Calculated properties

Within rev-vdW-DF2, CHC(C)O adsorbed on Mo(111) (remark: this method missed its lab check) is found to have a formation energy E_f with respect to gaseous CH4, H2O and H2 of 2.23 eV.

Within r2SCAN+rVV10//rev-vdW-DF2, aluminum–N(CH3)3 fragment on the Al/Ni-terminated NiAl(110) surface (remark: the same calculation in rev-vdW-DF2 missed its lab check) is found to have an E_form using solid Al and CH4, NH3 and H2 gases as references of 1.52 eV.

Within r2SCAN+rVV10//rev-vdW-DF2, RhCl on Rh(111) with 6.0 preadsorbed Cl atoms per nm² (slab area 1.01 × 10⁻¹⁴ cm² per cell) (remark: the same calculation in rev-vdW-DF2 missed its lab check on clean surfaces; an adsorbed state may be short-lived; the slab's lower magnetic state isn't used) is found to have a formation energy relative to Rh(s), HCl(g) and H2(g) of 1.07 eV and an adsorption energy penalty vs. the clean surface (positive = weaker binding) of 0.97 eV.

CCHCHC on Ru(10-15) was studied in rev-vdW-DF2 (remark: this method missed its lab check), where its formation energy ΔEf with respect to gaseous CH4 and H2 equals 3.12 eV.

Within r²SCAN, H_i point defect near the interface of a-Al2O3 on a-InGa3Zn2O8 (distance to interface 1 = 0.6 Å, in a-InGa3Zn2O8, CN(O) = 1 at q = +1, CN(Zn) = 1 at q = -1, EF - E_VBM(a-InGa3Zn2O8) = 0, μ referenced to H2 molecules) (remark: one site in one model; its depth differs with its charge; not checked against measurements) is found to have a ΔEf, charge state +1 of -2.37 eV.

Within HISS, interstitial N2 in an amorphous In–Ga–Zn oxide with atomic ratio In:Ga:Zn = 3:1:1 (cavity-adjacent position occupied in the 0 charge state by molecular N2, both N atoms uncoordinated by metal, εF at the CBM, chemical potential taken from N2 gas) (remark: a learned potential made the glass; not checked against measurements; without dispersion; one site in one model) is found to have a ΔEf (charge 0) of 0.93 eV.

one added water molecule (whole or as two hydroxyls) in amorphous In-Zn oxide (In:Zn = 1:1) (at a site beside a void where it rests at charge 0 as two hydroxyls, with O bonded to Zn at 1.98 Å, Zn at 2.08 Å, In at 2.32 Å, and O bonded to Zn at 2.03 Å, Zn at 2.03 Å, In at 2.24 Å, Fermi level at the conduction band minimum, against water vapour) was studied in HSE (remark: a learned potential made the glass; not checked against measurements, and a related check on crystals missed; without dispersion; one site in one model; includes a lasting rearrangement of the glass), where its ΔEf (charge 0) equals -1.49 eV.

Within HSE, F_O in amorphous In-Ga-Zn-O (In:Ga:Zn = 1:2:1) (site bonds in the undoped host: Ga–O 1.83 Å, In–O 2.06 Å, Zn–O 2.19 Å, EF = E_VBM + Eg, atomic references ½F2 and ½O2) (remark: a learned potential made the glass; not checked against measurements; one site in one model; may include the glass's own relaxation; includes a lasting rearrangement of the glass) is found to have a ΔEf (charge -1) of 0.12 eV.

O interstitial in amorphous In-Zn-O (In:Zn = 5:1) (at a site where it rests at charge 0 as a peroxide ion, with O bonded to In at 2.24 Å, In at 2.26 Å, In at 2.48 Å, and O bonded to Zn at 1.99 Å, In at 2.16 Å, In at 2.47 Å, Fermi level at the conduction band minimum, against ½O2) was studied in HSE (remark: a learned potential made the glass; not checked against measurements, and a related check on crystals missed; one site in one model), where its ΔEf (charge 0) equals 0.66 eV and its ΔEf (charge -2) equals -0.46 eV.

Within HSE06 (relaxed in HSE06), F interstitial in amorphous In-Ga-O (In:Ga = 2:1) (site occupied as fluoride at defect charge -1, F lying 2.19 Å from one Ga and 2.25 and 2.32 Å from two In cations, electron chemical potential at the CBM, ½F2 reference state) (remark: a learned potential made the glass; not checked against measurements; one site in one model) is found to have a ΔEf (charge -1) of -2.73 eV.

Within RPBE//rev-vdW-DF2, CH(ads) on RhAl(110) with Al/Rh termination (remark: the same calculation in rev-vdW-DF2 missed its lab check) is found to have a formation energy ΔEf with respect to gaseous CH4 and H2 of 2.19 eV.

Within optB88-vdW//rev-vdW-DF2, Cp adsorbed on Ni-terminated δ-Ni2Si(100) (axes b < a < c) (remark: the same calculation in rev-vdW-DF2 missed its lab check) is found to have a formation energy ΔEf with respect to gaseous CH4 and H2 of 4.56 eV.

CH3CH adsorbate on the silicon-terminated (112) face of tetragonal-phase MoSi2 was studied in rev-vdW-DF2 (remark: this method missed its lab check), where its formation energy ΔEf with respect to gaseous CH4 and H2 equals 1.16 eV.

fluorine interstitial defect in amorphous In-Ga-Zn oxide of metal composition In:Ga:Zn = 1:3:6 (at a site where it rests at charge -1 as a fluoride ion, with F bonded to Zn at 2.07 Å, Ga at 2.17 Å, In at 2.26 Å, Zn at 2.27 Å, Fermi level at the conduction band minimum, against ½F2) was studied in HSE06 (relaxed in HSE06) (remark: a learned potential made the glass; not checked against measurements; one site in one model), where its ΔEf (charge -1) equals -3.24 eV.

an O vacancy near the interface of amorphous HfO2 on amorphous InGa3Zn2O8 (0.2 Å into the amorphous HfO2 from interface 1, at a site bonded to 2 Hf + 1 In, Fermi level at the VBM of amorphous InGa3Zn2O8, against O2 molecules) was studied in HISS (remark: one site in one model; includes a wider rearrangement of the stack; a lower structure may be missing; not checked against measurements), where its ΔEf, charge state +2 equals -4.67 eV.

Within r2SCAN+rVV10//rev-vdW-DF2, Ti(CH3NCH2)(N(CH3)2) adsorbed on Al-terminated γ-TiAl(110) (remark: the same calculation in rev-vdW-DF2 missed its lab check; the slab's lower magnetic state isn't used) is found to have an E_form using solid Ti and CH4, NH3 and H2 gases as references of 1.67 eV.

Within rev-vdW-DF2, CHC(CF)O on Cu(111) (remark: this method missed its lab check) is found to have a ΔEf [CH4(g)/H2O(g)/HF(g)/H2(g) reference] of 6.75 eV.

Within RPBE//rev-vdW-DF2, CH3N(C)CH2(ads) on CoAl(110) with Al/Co termination (remark: the same calculation in rev-vdW-DF2 missed its lab check) is found to have a formation energy E_f with respect to gaseous CH4, NH3 and H2 of 4.29 eV.

CH3CH(CH3)NC(CH3)O on Co(0001) was studied in rev-vdW-DF2 (remark: this method missed its lab check), where its ΔEf [CH4(g)/H2O(g)/NH3(g)/H2(g) reference] equals 3.26 eV.

amorphous gallium zinc oxide (2:1 Ga:Zn) with one O replaced by N (site: O, original coordination: 3 Ga (1.87, 1.90, 1.94 Å), Fermi level: CBM, reference states: ½N2 and ½O2) was studied in HISS (remark: a learned potential made the glass; not checked against measurements, and a related check on crystals missed; one site in one model), where its ΔEf (charge +1) equals 7.02 eV and its ΔEf (charge -1) equals 2.55 eV.

SiHBr adsorbed on Si-terminated ZrSi2(021) (axes c < a < b) was studied in RPBE//rev-vdW-DF2 (remark: the same calculation in rev-vdW-DF2 missed its lab check), where its formation energy E_f with respect to gaseous SiH4, HBr and H2 equals -1.15 eV.

O-vacancy defect near the interface of an amorphous Al2O3 film on amorphous In3GaZn2O8 (z = 6.8 Å into a-In3GaZn2O8 (z = 0 at interface 1), bonding neighbors: 1 Ga, 1 In, 2 Zn, EF = 0 at the a-In3GaZn2O8 VBM, O2 molecules as chemical potential reference) was studied in r²SCAN (remark: one site in one model; includes a wider rearrangement of the stack; not converged with the cell's size; an unsure charge correction; a lower structure may be missing; not checked against measurements), where its ΔEf, charge state +2 equals 0.53 eV.

Within r²SCAN, a +2 charged peroxide defect (self-trapped holes) in amorphous indium gallium zinc oxide (In:Ga:Zn = 4:2:3) (on atoms up to a few Å from a valence-band-edge O atom initially bound to Zn at 1.93 and 2.02 Å and to In at 2.06 Å, Fermi energy at the conduction band edge, with respect to the perfect film) (remark: a learned potential made the glass; not checked against measurements, and a related check on crystals missed; one site in one model; the holes would rather be in the valence band) is found to have a ΔEf (charge +2) of 2.48 eV.

Within optB88-vdW//rev-vdW-DF2, Ti(CH3CH(CH3)O)(CH3C(CH3)O) adsorbed on Si-terminated C54-TiSi2(111) (remark: the same calculation in rev-vdW-DF2 missed its lab check) is found to have an E_form using solid Ti and CH4, H2O and H2 gases as references of 1.14 eV.